[scalar-relativistic MP2] isolated system of one neutral scandium atom and one neutral xenon atom, spin-polarized (unrestricted), lowest state found (remark: unlike r2SCAN's): N↑ − N↓ at 1 Å separation = 1, N↑ − N↓ at 1.2 Å separation = 3
[scalar-relativistic r2SCAN] isolated system of one neutral calcium atom and one neutral cesium atom, spin-polarized (unrestricted), lowest state found: N↑ − N↓ at 3.5 Å separation = 1, N↑ − N↓ at 3.75 Å separation = 1, N↑ − N↓ at 4 Å separation = 1
[scalar-relativistic Hartree-Fock] isolated system of one neutral nitrogen atom and one neutral rubidium atom, spin-polarized (unrestricted), lowest state found (remark: unlike r2SCAN's): N↑ − N↓ at 0.5 Å separation = 2
[scalar-relativistic Hartree-Fock] an isolated pair of neutral Li and Sb atoms, lowest electronic state found, spin-unrestricted (remark: unlike r2SCAN's): N↑ − N↓ at 1.5 Å separation = 2